Simulation summary

Sr₂MnSeO₆ (space group I4/m, no. 87) | r2SCAN (remark: not the ground state) | heat of formation -2.10 eV per atom
Cs₂SnCl₃Br (space group I4mm, no. 107) | r2SCAN | heat of formation -1.78 eV per atom
Pb₂Hg₃Te₅ (space group I-4m2, no. 119) | PBEsol | cell volume per atom 39.0 A^3/atom
SrPtGe₂ (space group R-3m, no. 166) | r²SCAN+rVV10 | calculated bandgap energy 0.00 eV
Co2AlSi2 (space group P-3m1), +3% biaxial strain in the (0001) plane | r2SCAN | length of lattice vector a 4.010 Å | cell parameter along the c axis 4.523 Å | density 5.298 g/cm^3 | mean nearest-neighbor separation 2.272 Å | distance from aluminum to the closest atom in its first coordination shell 2.423 Å | maximum first-shell Al–neighbour separation r_max 2.423 Å
FePtRhGe (space group F-43m, no. 216) | PBEsol | net magnetization 0.79 μB/atom
Rb4SeTe (space group P4/mmm) | PET-MAD-S 1.6 (machine-learned potential) | cell volume per atom 47.2 A^3/atom
Mg2PbGeAs4 (space group I-4) | r²SCAN0+SOC | calculated bandgap energy 1.76 eV